Calculated properties

r2SCAN+rVV10 run on perovskite-type SrZrO₃ co-doped on the Sr sublattice with 1 Bi and 1 Li per 8 formula units, lowest arrangement found, stress-free, space group Pm (remark: not checked against measurements; another form of the cell is lower in this method) finished: Li effective coordination number = 3.8, max. Li displacement from ideal site = 0.84 angstrom, average bond length at the Bi sites = 2.444 angstrom, minimum Bi bond distance d_min = 2.359 angstrom, Bi effective coordination number = 6.1, max. Bi displacement from ideal site = 0.38 angstrom